Simulation summary

[DFT-r2SCAN] Sr1.9Ba1.1V2O8 (R-3m), random solid solution (remark: The cell didn't keep the structure that is given, since the atoms of one kind of site moved 0.17 Å together, so its values are those of a distorted form): formation energy = -3.12 eV/atom
[r²SCAN+rVV10] AgIn(Se0.104S0.896)2 (I-42d), random solid solution: formation energy = -0.55 eV/atom
[r²SCAN+rVV10] Ba0.75Sr2.25GeO (Pnma), random alloy: formation energy = -1.60 eV/atom
[r²SCAN+U] Ni5O6 (C2/m): formation energy = -1.08 eV/atom
[DFT-r2SCAN] PtSr4O6 (R-3c): formation energy = -2.49 eV/atom
[r²SCAN+rVV10] Sr6RhPd (C2/m): formation energy = -0.24 eV/atom
[DFT-r2SCAN] (V0.625Nb0.375)2O5 (C2/c), random solid solution: formation energy = -2.59 eV/atom
[r²SCAN+U] Ca0.5Y0.5VO3 (Pnma), random solid solution: formation energy = -3.12 eV/atom
[DFT-r2SCAN] MgSi0.125Ge0.875N2 (Pna21), random solid solution: formation energy = -0.81 eV/atom
[DFT-r2SCAN] Lu0.875Gd0.125TaO4 (P2/c), random solid solution: formation energy = -3.52 eV/atom
[DFT-r2SCAN] Sn0.5Ti0.5O2 (P42/mnm), random alloy: formation energy = -2.56 eV/atom
[r²SCAN+rVV10] CdMgTe (48.6% Cd) (F-43m), random solid solution: formation energy = -0.78 eV/atom
[r²SCAN+rVV10] In0.978B0.022As (F-43m), random solid solution: formation energy = -0.34 eV/atom
[r²SCAN+rVV10] YCl3 (P-31c): formation energy = -2.68 eV/atom [expt.: YCl3 (monoclinic, C2/m): formation enthalpy -1025 kJ/mol, or -2.656 eV/atom]
[r²SCAN+rVV10] ordered ScSBr0.5Cl0.5 (Pmm2): formation energy = -2.23 eV/atom
[r²SCAN+U] V4Mg2O9 (C2/c): formation energy = -2.63 eV/atom
[DFT-r2SCAN] Y3CuO6 (P-1): formation energy = -3.07 eV/atom
[r²SCAN+U] LaV0.25Pd0.75O3 (P21/c), random alloy (remark: The cell didn't keep the structure that is given, since it was strained by 6%, so its values are those of a distorted form): formation energy = -2.51 eV/atom
[DFT-r2SCAN] NiAlSc (76.7% Sc) (Pm-3m), random solid solution: formation energy = -0.49 eV/atom
[DFT-r2SCAN] Al2.5In1.5C3 (R-3m), random solid solution: formation energy = 0.28 eV/atom
[r²SCAN+rVV10] ordered AgInTe0.5Se1.5 (C2): formation energy = -0.45 eV/atom
[DFT-r2SCAN] rock-salt ZrAs: formation energy = -1.27 eV/atom
[r²SCAN+rVV10] CaSb2F12 (C2): formation energy = -2.87 eV/atom
[r²SCAN+rVV10] Nb4PdCo2Se12 (C2/m): formation energy = -0.79 eV/atom